## HP3-SiS2, (110) slab, 13.3 Å thick layer
MS2 results
remark: doubtful: it includes the strain energy of another functional's geometry
specific surface energy: 0.70 J/m2

## L12 LaPb3, (111) slab, 8.6 Å thick layer
SevenNet-0 (machine-learned potential) results
specific surface energy: 0.40 J/m2

## monoclinic GaAlO3, (001) slab, 5.6 Å thick layer
MACE-MPA-0 (machine-learned potential) results
specific surface energy: 0.70 J/m2

## B11 TiAg (space group #129), (100) slab, 7.3 Å thick layer
DFT-PBE results
specific surface energy: 1.59 J/m2

## AgAlTe2 (space group R-3m), (11-20) surface, 8.2 Å film
DFT-PBE results
specific surface energy: -0.01 J/m2

## cubic Mg3Sn (space group #221), (111) slab, 5.1 Å thick layer
DFT-PBEsol results
remark: doubtful: the k-mesh, or the interpolation on it, may be too coarse
specific surface energy: 0.67 J/m2

## cubic SnS2 (space group #227), (001) slab, 5.3 Å thick layer
DFT-r2SCAN results
specific surface energy: 0.38 J/m2

## IrCoSi2 (space group P21), (100) surface, 9.2 Å film
LDA (VWN) results
remark: doubtful: it includes the strain energy of another functional's geometry
specific surface energy: 2.62 J/m2

## rock-salt NiO, (001) slab, 6.1 Å thick layer
PET-OMat-S (machine-learned potential) results
remark: not the ground state
specific surface energy: 0.93 J/m2

## L10 AuAg (space group #123), (101) slab, 9.6 Å thick layer
DFT-PBE results
specific surface energy: 0.76 J/m2

## tetragonal FePdNi2 (space group #139), (100) slab, 3.6 Å thick layer
EAM (force field) results
specific surface energy: 1.74 J/m2

## orthorhombic Ba2InBi (space group #38), (110) slab, 7.2 Å thick layer
DFT-PBE results
specific surface energy: 0.35 J/m2

## orthorhombic CaZn3Se4 (space group #38), (010) slab, 5.1 Å thick layer
DFT-PBE results
specific surface energy: 0.96 J/m2

## beta-PtAl, (110) slab, 13.0 Å thick layer
DFT (LDA) results
specific surface energy: 1.40 J/m2

## orthorhombic PbSn (space group #51), (100) slab, 4.7 Å thick layer
DFT-PBEsol results
specific surface energy: 0.37 J/m2

## trigonal PtNiSi (space group #156), (11-20) slab, 5.8 Å thick layer
r²SCAN+rVV10 results
remark: doubtful: it includes the strain energy of another functional's geometry
specific surface energy: 2.13 J/m2

## tetragonal ThCo2Si2 (space group #139), (100) slab, 6.0 Å thick layer
MACE-MPA-0 (machine-learned potential) results
specific surface energy: 1.74 J/m2

## rhombohedral In5PAs4 (space group #160), (11-20) slab, 6.4 Å thick layer
PET-OMat-S (machine-learned potential) results
specific surface energy: 0.49 J/m2

## orthorhombic Mg4ZnO5 (space group #71), (001) slab, 22.1 Å thick layer
PBEsol+D3(BJ) results
specific surface energy: 3.06 J/m2

## FePd (space group R-3m), (11-20) surface, 8.2 Å film
EAM (force field) results
specific surface energy: 1.81 J/m2

## rhombohedral ScAlO3 (space group #161), (11-20) slab, 5.0 Å thick layer
DFT (LDA) results
specific surface energy: 1.66 J/m2

## MgLiSn (space group F-43m), (110) surface, 6.7 Å film
DFT (LDA) results
remark: doubtful: it includes the strain energy of another functional's geometry
specific surface energy: 0.72 J/m2

## L10 PdNi, (110) slab, 9.4 Å thick layer
EAM (force field) results
specific surface energy: 1.64 J/m2

## rhombohedral Mo2As2O (space group #166), (0001) slab, 12.6 Å thick layer
DFT-PBEsol results
specific surface energy: 0.75 J/m2